Compound; Symmetry; Functional; Result
Ti3SiN2; P63/mmc; r2SCAN; ρλ figure of merit along the worst transport axis 21.3 ×10⁻¹⁶ Ω m²
AgNi2RuO6; R3; r2SCAN+U; "O 2p orbital occupancy per atom 4.9; occupied O 2p band center relative to the valence band maximum -3.67 eV"
Zn3Al2Se6; R3; r2SCAN + spin-orbit coupling; "magnitude of the valence-band spin splitting 26 meV; conduction-electron spin splitting 0.00 meV; spin-splitting strength α in the conduction band 0.08 eV Å"
CsCdP; P4/nmm; r2SCAN+rVV10 shifted to the HSE06 gap; "no(589 nm) 3.34; c-axis refractive index at 589 nm 2.99"
Na3Ce3PuS8; R-3m; r2SCAN+rVV10; "spontaneous magnetization 0.21 T; spin polarization at the Fermi level 100 %"
Sr2MnGaS5; P1; r2SCAN; me* 2.50 m₀
CoNiPd2; P4/mmm; r2SCAN; "Drude plasma energy ħΩ_p 6.47 eV; vF,rms 4.68 ×10⁵ m/s; resistivity–mean free path product (ρλ) 7.06 ×10⁻¹⁶ Ω m²; lowest Drude plasma frequency 6.20 eV; largest principal value of ωp 6.99 eV; ρλ product along the best axis 5.77 ×10⁻¹⁶ Ω m²"
CsNaPtH6; P312; r2SCAN; calculated band gap 4.46 eV
Li3MnSbO6; C2; r2SCAN+U; "O 2p orbital occupancy per atom 5.1; occupied O 2p band center relative to the valence band maximum -2.06 eV"
La4Bi3N2; C2/m; r2SCAN+rVV10; "interband contribution to ε2 at 0.5 eV 14; interband contribution to ε2 at 0.75 eV 8.4; interband contribution to ε2 at 1 eV 7.8; interband contribution to ε2 at 1.25 eV 8.6; interband contribution to ε2 at 1.5 eV 6.9; interband contribution to ε2 at 2 eV 7.4"
Ca6CuIn5; Cmmm; r2SCAN; ρλ figure of merit along the worst transport axis 17.8 ×10⁻¹⁶ Ω m²
CaCuAu4; C2/m; r2SCAN; "Ca 3d projected DOS at the Fermi level (states/eV per Ca atom) 0.25; Cu 3d projected DOS at the Fermi level (states/eV per Cu atom) 0.11; Au 5d projected DOS at the Fermi level (states/eV per Au atom) 0.053"